Simulation summary

[HSE] cubic Cs₂InBiBr₆ (space group No. 225), biaxially strained by -1% in the (001) plane: theoretical bandgap energy = 1.2 eV
[GW (G0W0@HSE06)] orthorhombic Cs₂SnBrCl₃I₂ (space group No. 42): theoretical bandgap energy = 3.7 eV